{"formula": "ordered Mg0.5Cd0.5S", "sg": "Pna21", "xc": "r2SCAN+rVV10", "formation energy [eV atom⁻¹]": -1.22}
{"formula": "SnSF2", "sg": "P1", "xc": "r2SCAN+rVV10", "formation energy [eV atom⁻¹]": -1.82}
{"formula": "Zr4TaWTc4C5", "sg": "P4mm", "xc": "r2SCAN", "formation energy [eV atom⁻¹]": -0.61}
{"formula": "barium iridium boride BaIr6B4", "sg": "P6/mmm", "xc": "r2SCAN", "formation energy [eV atom⁻¹]": -0.32}
{"formula": "Zr-V-Zn compound ZrVZn", "sg": "Imm2", "xc": "r2SCAN", "formation energy [eV atom⁻¹]": -0.19}
{"formula": "Nb-W-Mn compound NbWMn4", "sg": "P63mc", "xc": "r2SCAN", "formation energy [eV atom⁻¹]": 0.03}
{"formula": "BiAl3Te6", "sg": "P-1", "xc": "r2SCAN+rVV10", "formation energy [eV atom⁻¹]": -0.42}
{"formula": "copper mercury tin oxide Cu2HgSn2O4", "sg": "Pm", "xc": "r2SCAN+rVV10", "formation energy [eV atom⁻¹]": -1.22}